Calculated properties

1. 80 nm-grained copper with Σ5(310) coincidence site lattice boundaries and an addition of 0.3% indium: PBE with saddles activation energy of the metal in the covered boundary 1.07 eV, solute left in the grains 0.157 at%, segregation energy -0.846 eV, log10 of the lifetime in hours 4.13